When Ti12O23 in C2/m is calculated with r2SCAN (remark: the magnetic order is undecided), the magnetization M is 0.04 μB per atom.
When Zr₄MoC₂N₂ in I4/mmm is calculated with r2SCAN, the magnetization M is 0.00 μB per atom.
When Na₃AsO₃S in R3c is calculated with r²SCAN+rVV10, the magnetization M is 0.00 μB per atom.
When Rb₂Pd₂S₃ in Fmmm is calculated with r²SCAN+rVV10, the magnetization M is 0.00 μB per atom.
We ran r2SCAN on Be₄MoN₄ in P6₃mc and found that its magnetization M is 0.00 μB per atom.
We ran r²SCANh on ScHf₁₁N₁₆ in P2 and found that its magnetization M is 0.00 μB per atom.
When TlSnNb₂S₄ in P3̄m1 is calculated with PBEsol, the magnetization M is 0.00 μB per atom.
We ran r²SCAN+U on CuTi16V7O40 in P-1 (remark: the magnetic order is undecided) and found that its magnetization M is 0.00 μB per atom.
When RbAlSi in P4/nmm is calculated with r2SCAN, the magnetization M is 0.00 μB per atom.
When Y2GaHf3N3 in C2/m is calculated with r2SCAN, the magnetization M is 0.00 μB per atom.
When Bi₇Te₅ in P3̄m1 is calculated with r²SCAN+D4, the magnetization M is 0.00 μB per atom.
When Pt₂Bi₅ in C2/c is calculated with r²SCAN+rVV10, the magnetization M is 0.00 μB per atom.
We ran r2SCAN on Ti₄Sn₂O₉ in C2 and found that its magnetization M is 0.00 μB per atom.
When Li₄Mg₇Co₂Ni₁₂Cu₄Bi₁₆ in R3̄m is calculated with r2SCAN, the magnetization M is 0.00 μB per atom.
We ran r2SCAN on B₂O₃-II and found that its magnetization M is 0.00 μB per atom.
We ran r²SCAN+rVV10 on PbTiO₄ in Cmm2 and found that its magnetization M is 0.00 μB per atom.
When KSiTe₂ in Fmm2 is calculated with r2SCAN, the magnetization M is 0.00 μB per atom.
We ran r²SCAN+rVV10 on KHgSnNb3S6 in P63 and found that its magnetization M is 0.00 μB per atom.
We ran r2SCAN on Pb₂Ta₂O₇ in P2/c and found that its magnetization M is 0.00 μB per atom.
When Zr3C2Cl2 in R-3m is calculated with r2SCAN, the magnetization M is 0.00 μB per atom.
When KVF6 in Ia-3 is calculated with r2SCAN, the magnetization M is 0.00 μB per atom.
We ran r2SCAN on NaCa3GeSe3 in P-42m and found that its magnetization M is 0.00 μB per atom.
We ran r2SCAN on Pb₃HgRu₄O₁₄ in Pmna (remark: the magnetic order is undecided) and found that its magnetization M is 0.01 μB per atom.
We ran r2SCAN on Cs₂InGaF₆ in R3 and found that its magnetization M is 0.00 μB per atom.